DFT results

CuAsSe2 in Pnma by r2SCAN+rVV10 → cell volume per atom 21.8 Å³ per atom
ScO in P63/mmc, Cl substituting for O, 1 in 18 by MS-B86bl (remark: doubtful: it includes the strain energy of another functional's geometry) → substitution energy 5.40 eV
Mo3CP in Cmcm by r2SCAN+D3(BJ)-ATM → D(E) averaged from about 0.4 eV below to about 0.4 eV above EF 0.650 states/eV per atom
In2Al5As7 in R3m, Zn substituting for In (site 1 of 2), 1 in 6 by r2SCAN → substitution energy 0.52 eV
Zr2Se3Te in C2/m, neutral V_Te center, 36-atom supercell, referenced to the pure elements by PET-OMat-S+D3(BJ) (machine-learned potential) → E_form 2.11 eV
orthorhombic Ba2SiO4 in Pnma, Bi_Si center, 1 of 4 replaced by r2SCAN → calculated largest Eg near the Fermi energy 2.343 eV, calculated energy gap between occupied and unoccupied states 0.930 eV
In3N2P in Imm2, (100) surface, 7.4 Å film by PBEsol → calculated bandgap energy 0.71 eV
Fr2PdH6 in Fm-3m by r2SCAN → formation energy -0.26 eV atom⁻¹
Rb2CoI4 in P2_1/m, neutral V_I center (site 1 of 3), 28-atom supercell, referenced to the pure elements by rSCAN (remark: doubtful: it includes the strain energy of another functional's geometry) → E_form 2.28 eV
AgNi2GaF8 in Cmmm, neutral Ga_Ni center, 24-site supercell by r2SCAN50 (remark: doubtful) → calculated largest Eg near the Fermi energy 3.705 eV
Y4Zr4Bi3Sb in Amm2 by PET-OMat-S (machine-learned potential) → Hill shear modulus 35.22 GPa, Young's modulus E in the Hill approximation 91.34 GPa, maximum zone-centre vibrational frequency of the computational cell 203.1 cm⁻¹, mixing enthalpy with respect to I4/mmm YZrSb and I4/mmm YZrBi 1.132 meV atom⁻¹, νH 0.296, speed of sound (longitudinal, polycrystalline) 3.973 km/s
MnFeNi2 in R3m by SevenNet-l3i5 (machine-learned potential) → elastic constant C44 73.21 GPa, νH 0.373, speed of sound (longitudinal, polycrystalline) 7.168 km/s, polycrystalline transverse sound velocity 3.225 km/s, ΘD (elastic) 491.2 K
HfSn2S4Se2 in C2/m by rVV10 → lowest ω_opt(Γ) (< 0 if imaginary) 23.38 cm⁻¹
PtAg2 in P-3m1 by r2SCAN → D(E) averaged from about 0.2 eV below to about 0.2 eV above EF 0.344 states/eV per atom, average Fermi velocity 9.293 10⁵ m/s
ZrTi3Zn8 in P3m1, Cu_Zn center (site 1 of 4), 1 of 24 replaced by r2SCAN+D3(BJ) → D(E) averaged from about 0.4 eV below to about 0.4 eV above EF 0.445 states/eV per atom, spin polarization near the Fermi level -5.39 %, total spin moment per cell 16.4 μ_B, largest on-site spin moment 1.422 μ_B
RuPtZnAl in F-43m, (110) facet, film thickness 17.0 Å by TM → workfunction 4.89 eV
Sc3Ru3Ge2Si in P-62m, neutral V_Ru center, 27-site supercell by rev-vdW-DF2 → D(E) averaged from about 0.4 eV below to about 0.4 eV above EF 0.421 states/eV per atom
Zr4NbC4 in I4/m by PET-OMat-S (machine-learned potential) → formation energy -0.80 eV atom⁻¹
IrNi3B2, (100) film, about 11 Å thick ({111} on the underlying cubic axes) by HSE06 → workfunction 5.24 eV
UCuGa in P6_3/mmc by LDA → magnetization M 0.71 μB per atom
Ga2Al2NP3 in R3m, neutral V_N center, 32-atom supercell, referenced to the pure elements by r2SCAN+D4 → E_form 2.81 eV
PbFCl-type CaHCl in P4/nmm, Y substituting for Ca, 1 in 8 by HISS → calculated largest Eg near the Fermi energy 4.467 eV, calculated energy gap between occupied and unoccupied states 0.862 eV, total spin moment per cell 1 μ_B, largest on-site spin moment 0.262 μ_B
In3P2Sb in Pmm2 by PET-OMat-S (machine-learned potential) → polycrystalline transverse sound velocity 2.285 km/s, ΘD (elastic) 244.9 K
Ge3SiC2 in P1 by EV93 → D(E) averaged from about 0.4 eV below to about 0.4 eV above EF 0.067 states/eV per atom
Y2SnTe4 in P-1, Pb substituting for Sn, 1 in 5 by LDA (remark: doubtful: it includes the strain energy of another functional's geometry) → substitution energy -0.21 eV
Cd4HgZn3Se8 in P3m1, S_Se center (site 4 of 8), 1 of 24 replaced by LDA → calculated energy gap between occupied and unoccupied states 0.024 eV
PtAu2Zn in P4mm by r2SCAN → D(E) averaged from about 0.4 eV below to about 0.4 eV above EF 0.284 states/eV per atom
SrLaCu2Sb2 in P-3m1, (11-20) facet, film thickness 6.6 Å by PBEsol → surface energy σ 1.04 J m-2
Zr6VGa2, (10-10)-cut slab, ~13 Å thick, indexed on the ordered crystal's axes, outermost Ga replaced by Sn by HISS → workfunction 3.86 eV
ZrTiMoCu in F-43m, Mg_Ti center, 1 of 8 replaced by PBEsol (remark: doubtful) → substitution energy 0.96 eV
Mg3Zn5S8 in P3m1, neutral S_i center, 48-atom supercell, referenced to the pure elements by PBEsol → E_form 1.48 eV
Fe15Co in Pm-3m, neutral He_i center, 32-site supercell by PBEsol+DMFT → largest persistent d-electron local moment in the paramagnet 2.093 μ_B, largest instantaneous d-shell magnetic moment 2.501 μ_B